Relaxed structures from a DFT study of N(CH3)2 adsorbed on Si-terminated NbSi2(10-12) precovered with 5.9 C per nm²

They can include metastable forms and reference structures, such as a clean host or a free molecule. Learned potentials proposed many of the starting structures, and made any amorphous part.

A slab (C11H6NNb27Si60), relaxed in rev-vdW-DF2 with the first 45 atoms held:
105
Lattice="14.3393 0 0 -4.658 10.7008 0 0 0 25" pbc="T T F"
Si 10.837 1.617 6
Si 6.56 2.243 6.037
Si -0.275 5.184 6
Si 9.787 5.81 6.037
Si 2.952 8.751 6
Si -1.325 9.377 6.037
Si 13.782 0.504 6.487
Si 2.67 4.071 6.487
Si 5.897 7.638 6.487
Nb 8.364 0.541 6.881
Si 4.105 1.081 6.863
Nb 11.592 4.108 6.881
Si 7.332 4.648 6.863
Nb 0.479 7.674 6.881
Si 10.559 8.215 6.863
Nb 0.284 2.986 7.313
Nb 3.511 6.553 7.313
Nb 6.738 10.12 7.313
Nb 1.702 0.082 7.744
Nb 4.929 3.648 7.744
Nb 8.156 7.215 7.744
Si 9.119 3.031 7.763
Si -1.993 6.598 7.763
Si 1.234 10.165 7.763
Si 12.238 1.901 8.138
Si 1.126 5.468 8.138
Si 4.353 9.035 8.138
Si 6.803 2.023 8.588
Si 2.526 2.649 8.626
Si 10.03 5.59 8.588
Si 5.753 6.216 8.626
Si -1.082 9.157 8.588
Si 8.981 9.783 8.626
Si 9.748 0.911 9.076
Si -1.364 4.478 9.076
Si 1.863 8.045 9.076
Nb 4.331 0.947 9.47
Si 0.071 1.487 9.451
Nb 7.558 4.514 9.47
Si 3.298 5.054 9.451
Nb 10.785 8.081 9.47
Si 6.525 8.621 9.451
Nb 10.589 3.393 9.901
Nb -0.523 6.96 9.901
Nb 2.704 10.526 9.901
Nb 11.985 0.483 10.324
Si 5.119 3.443 10.306
Nb 0.871 4.036 10.285
Si 8.31 7.035 10.343
Nb 4.103 7.633 10.312
Si -2.769 10.568 10.281
Si 8.22 2.236 10.669
Si 11.502 5.845 10.672
Si 0.303 9.428 10.726
Si 9.242 9.572 11.075
Si 2.725 2.431 11.175
Si 12.819 2.965 11.172
Si 5.994 6.056 11.186
Si 1.715 6.56 11.2
Si 4.917 10.157 11.195
Si 9.101 4.956 11.51
Si 5.634 1.395 11.802
Si -2.382 8.577 11.945
Nb 0.341 1.267 12.049
Nb 3.607 4.864 12.031
Nb 6.841 8.617 11.998
Si -0.731 5.569 12.095
Si 2.464 9.051 12.178
Si 10.268 2.123 12.254
Nb 3.219 0.213 12.452
Nb 6.657 3.836 12.501
Nb 9.67 7.285 12.576
Nb 0.066 7.991 12.841
Nb 7.927 0.947 12.862
Si 0.699 3.803 12.912
Nb 11.258 4.519 12.88
Si 11.713 0.372 12.991
Si 4.105 7.303 12.979
C -3.305 10.166 13.149
C 4.859 3.475 13.235
C 7.644 5.649 13.634
C 8.143 2.744 13.728
Si 13.062 2.743 13.742
Si 3.264 2.753 13.749
Si 0.924 10.41 13.737
C 2.209 4.322 13.818
Si 1.987 6.19 13.755
C 8.415 8.53 13.829
Si 5.108 9.865 13.756
C 13.233 0.919 13.912
Si -2.022 7.018 13.88
C 5.534 8.039 13.87
Si 8.914 4.391 13.983
C 10.748 6.143 14.028
Si 9.436 10.027 14.016
Si 7.165 7.283 14.272
N 0.88 10.637 15.46
H -1.106 9.937 15.605
H 7.518 0.647 15.66
C -0.326 10.382 16.239
C 6.614 0.491 16.266
H 3.937 0.62 16.669
H 6.325 1.469 16.695
H -0.107 9.687 17.07
H 2.204 10.509 17.099

A slab (C11H6NNb27Si60), relaxed in rev-vdW-DF2 with the first 45 atoms held:
105
Lattice="14.3393 0 0 -4.658 10.7008 0 0 0 25" pbc="T T F"
Si 10.837 1.617 6
Si 6.56 2.243 6.037
Si -0.275 5.184 6
Si 9.787 5.81 6.037
Si 2.952 8.751 6
Si -1.325 9.377 6.037
Si 13.782 0.504 6.487
Si 2.67 4.071 6.487
Si 5.897 7.638 6.487
Nb 8.364 0.541 6.881
Si 4.105 1.081 6.863
Nb 11.592 4.108 6.881
Si 7.332 4.648 6.863
Nb 0.479 7.674 6.881
Si 10.559 8.215 6.863
Nb 0.284 2.986 7.313
Nb 3.511 6.553 7.313
Nb 6.738 10.12 7.313
Nb 1.702 0.082 7.744
Nb 4.929 3.648 7.744
Nb 8.156 7.215 7.744
Si 9.119 3.031 7.763
Si -1.993 6.598 7.763
Si 1.234 10.165 7.763
Si 12.238 1.901 8.138
Si 1.126 5.468 8.138
Si 4.353 9.035 8.138
Si 6.803 2.023 8.588
Si 2.526 2.649 8.626
Si 10.03 5.59 8.588
Si 5.753 6.216 8.626
Si -1.082 9.157 8.588
Si 8.981 9.783 8.626
Si 9.748 0.911 9.076
Si -1.364 4.478 9.076
Si 1.863 8.045 9.076
Nb 4.331 0.947 9.47
Si 0.071 1.487 9.451
Nb 7.558 4.514 9.47
Si 3.298 5.054 9.451
Nb 10.785 8.081 9.47
Si 6.525 8.621 9.451
Nb 10.589 3.393 9.901
Nb -0.523 6.96 9.901
Nb 2.704 10.526 9.901
Nb 11.992 0.481 10.32
Si 5.123 3.436 10.293
Nb 0.872 4.028 10.29
Si 8.282 7.043 10.315
Nb 4.107 7.634 10.308
Si -2.781 10.546 10.292
Si 11.53 5.836 10.628
Si 8.228 2.23 10.66
Si 0.295 9.442 10.73
Si 9.246 9.571 11.063
Si 2.71 2.392 11.175
Si 12.788 2.994 11.215
Si 5.994 6.061 11.199
Si 1.733 6.557 11.211
Si 4.898 10.165 11.199
Si 9.131 4.985 11.486
Nb 0.298 1.259 12.04
Si 5.536 1.479 11.95
Nb 3.626 4.832 12.019
Si -2.392 8.463 12.001
Nb 6.811 8.66 11.988
Si -0.649 5.52 12.053
Si 2.464 9.024 12.163
Si 10.196 2.259 12.352
Nb 3.194 0.149 12.47
Nb 6.707 3.844 12.505
Nb 9.629 7.302 12.509
Nb 7.91 0.933 12.848
Nb 0.094 7.98 12.844
Si 0.768 3.744 12.906
Nb 11.31 4.652 12.893
Si 11.633 0.443 12.997
Si 4.127 7.277 12.963
C -3.357 10.171 13.145
C 4.914 3.288 13.159
C -2.867 6.944 13.318
C 8.296 2.736 13.642
C 7.619 5.628 13.615
Si 3.293 2.685 13.733
Si 13.072 2.769 13.757
C 2.277 4.285 13.809
Si 2.057 6.156 13.754
C 8.411 8.506 13.825
Si 5.072 9.859 13.764
Si 0.938 10.385 13.765
C 13.182 0.933 13.912
C 5.522 8.042 13.875
Si 8.978 4.418 13.988
Si 9.382 10.033 14.007
Si 7.151 7.278 14.237
Si -1.437 6.335 14.299
N 5.448 0.01 15.466
H 7.163 1.234 15.621
H -0.987 9.58 15.636
C 6.359 0.826 16.252
C -0.313 10.182 16.262
H 3.76 0.307 16.708
H 5.82 1.677 16.709
H 6.814 0.234 17.067
H 0.066 9.546 17.082

A slab (C9Nb27Si60), relaxed in rev-vdW-DF2 with the first 45 atoms held:
96
Lattice="14.3393 0 0 -4.658 10.7008 0 0 0 25" pbc="T T F"
Si 10.837 1.617 6
Si 6.56 2.243 6.037
Si -0.275 5.184 6
Si 9.787 5.81 6.037
Si 2.952 8.751 6
Si -1.325 9.377 6.037
Si 13.782 0.504 6.487
Si 2.67 4.071 6.487
Si 5.897 7.638 6.487
Nb 8.364 0.541 6.881
Si 4.105 1.081 6.863
Nb 11.592 4.108 6.881
Si 7.332 4.648 6.863
Nb 0.479 7.674 6.881
Si 10.559 8.215 6.863
Nb 0.284 2.986 7.313
Nb 3.511 6.553 7.313
Nb 6.738 10.12 7.313
Nb 1.702 0.082 7.744
Nb 4.929 3.648 7.744
Nb 8.156 7.215 7.744
Si 9.119 3.031 7.763
Si -1.993 6.598 7.763
Si 1.234 10.165 7.763
Si 12.238 1.901 8.138
Si 1.126 5.468 8.138
Si 4.353 9.035 8.138
Si 6.803 2.023 8.588
Si 2.526 2.649 8.626
Si 10.03 5.59 8.588
Si 5.753 6.216 8.626
Si -1.082 9.157 8.588
Si 8.981 9.783 8.626
Si 9.748 0.911 9.076
Si -1.364 4.478 9.076
Si 1.863 8.045 9.076
Nb 4.331 0.947 9.47
Si 0.071 1.487 9.451
Nb 7.558 4.514 9.47
Si 3.298 5.054 9.451
Nb 10.785 8.081 9.47
Si 6.525 8.621 9.451
Nb 10.589 3.393 9.901
Nb -0.523 6.96 9.901
Nb 2.704 10.526 9.901
Nb 11.986 0.482 10.325
Si 5.113 3.452 10.301
Nb 0.872 4.037 10.286
Si 8.311 7.04 10.343
Nb 4.102 7.632 10.316
Si -2.767 10.569 10.285
Si 8.21 2.233 10.668
Si 11.503 5.854 10.671
Si 0.295 9.432 10.724
Si 9.243 9.571 11.078
Si 2.726 2.433 11.177
Si 12.82 2.968 11.169
Si 5.993 6.056 11.186
Si 1.708 6.567 11.212
Si 4.915 10.163 11.201
Si 9.106 4.956 11.5
Si 5.615 1.407 11.796
Nb 0.338 1.269 12.05
Nb 3.598 4.869 12.025
Si -2.388 8.588 11.966
Nb 6.836 8.616 12.004
Si -0.726 5.574 12.097
Si 2.488 9.019 12.133
Si 10.27 2.118 12.251
Nb 3.22 0.226 12.475
Nb 6.656 3.838 12.49
Nb 9.663 7.288 12.576
Nb 7.91 0.939 12.894
Si 0.703 3.803 12.914
Nb 11.261 4.513 12.867
Nb 0.072 8.009 12.872
Si 11.702 0.368 12.998
Si 4.114 7.292 12.989
C -3.319 10.176 13.148
C 4.864 3.479 13.234
C 7.634 5.663 13.627
Si 0.991 10.4 13.595
Si 13.062 2.744 13.739
Si 3.271 2.762 13.75
C 8.176 2.767 13.699
C 2.21 4.321 13.822
Si 1.987 6.189 13.762
C 8.415 8.534 13.834
Si 5.086 9.861 13.771
C 13.223 0.922 13.912
Si -2.039 6.989 13.876
C 5.533 8.042 13.879
Si 8.92 4.427 13.969
C 10.722 6.124 14.032
Si 9.43 10.033 14.027
Si 7.163 7.291 14.284
